{"formula": "product complex for the gas-phase ligand-exchange reaction HfF4 + Al(C2H5)3 → Hf(C2H5)F3 + Al(C2H5)2F", "case": "multiplicity = 1", "xc": "r2SCAN-D4//ωB97X-D3(BJ)", "remark": "not checked against measurements", "ΔH(298 K) relative to separated reactants [kJ mol⁻¹]": -144.0}
{"formula": "intermetallic Ni2Al3", "sg": "P-3m1, No. 164", "case": "Ru dopant on an Al site, Al 1a site", "xc": "r2SCAN", "remark": "it's magnetic in only some functionals", "point-defect relaxation volume from a 180-site supercell calculation [Å3]": 2.6, "d_min(defect–Ni) [Å]": 2.46, "Bader net charge of the ruthenium atom forming the defect [e]": -0.44, "Ru defect site moment along the supercell's total magnetic moment [μ_B]": 1.37}